Within HSE06 ΔSCF on r2SCAN geometries, an In atom (with a share of the trapped electrons; neighbours O at 2.12, 2.23, 2.38 and 2.51 Å; nearest metal Zn at 2.80 Å; 2.46 Å from the defect) at interstitial H (charge -1; as a hydroxyl; nearest metals Ga at 2.4 Å, In at 2.5 Å, Zn at 2.6 Å, In at 2.7 Å and Zn at 2.7 Å) in InGaZnO4 quenched into the amorphous state at 270 K ps⁻¹ (remark: not checked against measurements; a learned potential made the glass; it may ionize in a larger cell; metals trap two of the electrons, and in HSE06 such forms are almost never as stable as charge +1; includes a lasting rearrangement of the glass; without the cell's charged background, about 0.2 eV higher per unit of positive charge) is found to have a ΔBE(In 3d) relative to the In mean in the defect-free film of -0.75 eV.